Computed values

Ru5Pt (0001) (P-62m), terminated by Ru2Pt over 3 Ru by r²SCAN => WF 5.21 eV
Ca6GaN5 (P63/mcm), La dopant on a Ca site by HSE06 => charge-state transition level (0/+) referenced to the VBM 1.60 eV, charge-state transition level (0/+) under the CBM 0.03 eV